Within PET-MAD-S 1.6 (machine-learned potential), Ti3Si5C8 (P3m1) is found to have a lowest zone-center optical phonon frequency (negative if imaginary) of 68.21 cm^-1, a mean κ_lat (T = 300 K) of 107.6 W m-1 K-1, a 300 K lattice thermal conductivity (LTC) transverse to the c axis of 138.9 W m-1 K-1, a phonon thermal conductivity along the c-axis at 300 K of 44.98 W m-1 K-1 and an average κL at 300 K (isotopically pure) of 120.3 W m-1 K-1.